First-principles data

tetragonal Fe₃Ir (No. 123) was studied in r2SCAN, where its formation energy equals -0.14 eV/atom. orthorhombic Ca₂Ge (100) covered by trigonal MgAl₂C₂ (0001) was studied in r²SCAN+rVV10, where its work of separation equals 0.779 J/m², its shortest distance across equals 2.51 Å and its interface dipole equals 1.09 eV. Within r2SCAN, AuTl2 (I4/mcm) is found to have a magnetic moment of 0.00 μB/atom. Within r²SCAN+rVV10 with HSE06 band edges, CaI2 on SiH is found to have an electron barrier from the lower sheet into the upper of 0.226 eV.